monoclinic zirconium(IV) oxide, chlorine–carbon complex (ClO–CO), charge 0, spin 1/2, on the O site with 4 Zr at a mean 2.21 Å and the O site with 3 Zr at a mean 2.09 Å, about C1 symmetry, nucleus: Zr with 5 O at 2.06 to 2.26 Å, 1 C at 2.31 Å and 1 Cl at 2.43 Å, 2.31 Å from the atom with the most spin
functional: DD-PBE0 on HSE06 geometries
remark: this charge is never the stable one; the isotropic part lacks core polarization
⁹¹Zr anisotropic hyperfine coupling constant b (A∥ = a + 2b): -4.31 MHz

HfZrO4 in Pc, Sc on Hf's site, polar orthorhombic phase, Hf and Zr in alternate (001) planes, charge 0, spin 1/2, about C1 symmetry, nucleus: Zr with 7 O at 2.02 to 2.27 Å, 2.27 Å from the atom with the most spin
functional: hybrid DFT (HSE06)
remark: a lower, rearranged state exists; the isotropic part lacks core polarization
⁹¹Zr anisotropic hyperfine coupling constant b (A∥ = a + 2b): 0.26 MHz